Computed values

Task: estimate the r2SCAN+rVV10 result for C<sub>14</sub>H<sub>16</sub>CdN<sub>2</sub>O<sub>6</sub>S in C2/c, monoclinic.
Answer: elastic constant (C11) 54.0 GPa, elastic constant (C12) 13.6 GPa, elastic constant (C13) 9.5 GPa, elastic constant (C22) 63.7 GPa, elastic constant (C23) 12.5 GPa and elastic constant (C33) 45.4 GPa

Task: estimate the r2SCAN meta-GGA result for Ga<sub>2</sub>CsP<sub>5</sub>O<sub>16</sub> in Pc, monoclinic.
Answer: elastic constant (C44) 36.2 GPa, elastic constant (C55) 37.5 GPa, elastic constant (C66) 40.1 GPa, elastic constant (C15) -3.2 GPa, elastic constant (C25) -11.4 GPa and elastic constant (C35) -14.8 GPa

Q: What does r2SCAN+rVV10 give for aluminum monotelluride in P6<sub>3</sub>/mmc, hexagonal?
A: The elastic constant (C11) is 76.6 GPa, the elastic constant (C12) is 20.5 GPa, the elastic constant (C13) is 8.1 GPa, the elastic constant (C33) is 29.4 GPa and the elastic constant (C44) is 7.9 GPa.

Q: What does r2SCAN+U give for Sn<sub>3</sub>Mn<sub>2</sub>O<sub>8</sub> in C2/m, monoclinic?
A: The elastic constant (C11) is 165 GPa, the elastic constant (C12) is 67.1 GPa, the elastic constant (C13) is 95.8 GPa, the elastic constant (C22) is 286 GPa, the elastic constant (C23) is 101 GPa and the elastic constant (C33) is 238 GPa.

Task: estimate the r2SCAN meta-GGA result for Zn4MnS5 in Cm.
Answer: elastic constant (C46) 9.4 GPa

Q: What does r2SCAN meta-GGA give for Ga<sub>3</sub>Ag<sub>4</sub>MgLa<sub>2</sub> in P-4m2, tetragonal?
A: The elastic constant (C11) is 102 GPa, the elastic constant (C12) is 52.3 GPa, the elastic constant (C13) is 68.1 GPa, the elastic constant (C33) is 83.2 GPa, the elastic constant (C44) is 29.0 GPa and the elastic constant (C66) is 20.2 GPa.

Q: What does r2SCAN meta-GGA give for CrB-type GaLu?
A: The elastic constant (C11) is 125 GPa, the elastic constant (C12) is 44.5 GPa, the elastic constant (C13) is 59.5 GPa, the elastic constant (C22) is 169 GPa, the elastic constant (C23) is 40.0 GPa and the elastic constant (C33) is 134 GPa.

Task: estimate the r2SCAN meta-GGA result for Tl<sub>2</sub>Te<sub>3</sub>O<sub>7</sub> in P-1, triclinic.
Answer: elastic constant (C11) 83.2 GPa, elastic constant (C12) 9.0 GPa, elastic constant (C13) 10.4 GPa, elastic constant (C22) 47.4 GPa, elastic constant (C23) 10.1 GPa and elastic constant (C33) 37.1 GPa

Q: What does r2SCAN meta-GGA give for Ca<sub>3</sub>C<sub>3</sub>S in Cm, monoclinic?
A: The elastic constant (C11) is 145 GPa, the elastic constant (C12) is 31.3 GPa, the elastic constant (C13) is 42.0 GPa, the elastic constant (C22) is 147 GPa, the elastic constant (C23) is 30.8 GPa and the elastic constant (C33) is 67.2 GPa.

Task: estimate the r2SCAN meta-GGA result for PtLa<sub>2</sub>BaO<sub>5</sub> in P4/mbm, tetragonal.
Answer: elastic constant (C11) 187 GPa, elastic constant (C12) 102 GPa, elastic constant (C13) 82.1 GPa, elastic constant (C33) 222 GPa, elastic constant (C44) 42.6 GPa and elastic constant (C66) 61.8 GPa

Q: What does r2SCAN+rVV10 give for PbTl<sub>4</sub>Te<sub>3</sub> in I4/mcm, tetragonal?
A: The elastic constant (C11) is 57.7 GPa, the elastic constant (C12) is 23.3 GPa, the elastic constant (C13) is 21.5 GPa, the elastic constant (C33) is 51.0 GPa, the elastic constant (C44) is 19.2 GPa and the elastic constant (C66) is 18.2 GPa.

Task: estimate the r2SCAN meta-GGA result for SnCo<sub>3</sub>Mg<sub>2</sub> in R-3m, rhombohedral.
Answer: elastic constant (C11) 191 GPa, elastic constant (C12) 68.0 GPa, elastic constant (C13) 52.2 GPa, elastic constant (C33) 208 GPa, elastic constant (C44) 55.1 GPa and elastic constant (C14) 9.8 GPa